DFT results

r2SCAN-D4//ωB97X-D3(BJ) predicts that the gas-phase dissociative electron attachment e⁻ + MgI(NH2) → MgI + NH2⁻ (remark: not checked against measurements) has a thermochemical threshold energy at 0 K of 2.75 eV. ωB97M-V/SMD//B3LYP-D4 predicts that aqueous-phase Si–F scission of SiF3-F by H3PO4 (3 additional explicit water molecules, 1 M etchant, associative mechanism) (remark: this method missed its lab check) has an electronic energy of the reactant complex relative to the separated reactants of -27.7 kJ/mol, an electronic energy of the first transition state relative to the separated reactants (Si-O forms and H transfer) of -23.6 kJ/mol, an electronic energy of the first intermediate relative to the separated reactants (adduct) of -70.5 kJ/mol, an electronic energy of the second transition state relative to the separated reactants (Si-O forms) of -55.2 kJ/mol, an electronic energy of the second intermediate relative to the separated reactants (adduct) of -89.8 kJ/mol and an electronic energy of the third transition state relative to the separated reactants (Si-F breaks and H transfer) of -23.9 kJ/mol. optB88-vdW//rev-vdW-DF2 gives CH3C(C)CH3/TaSi2(10-12) (Si-terminated) (remark: the same calculation in rev-vdW-DF2 missed its lab check) a formation energy (against CH4(g) and H2(g)) of 2.82 eV. r2SCAN predicts that ZrO2 with the monoclinic P21/c structure, Fe acceptors on 6.25% of the cation sublattice, O-site vacancies (1.56%) providing charge compensation (no applied stress, one SQS realization with cell contents Zr30Fe2O63) (remark: not checked against measurements) has a mean optical permittivity of 4.92.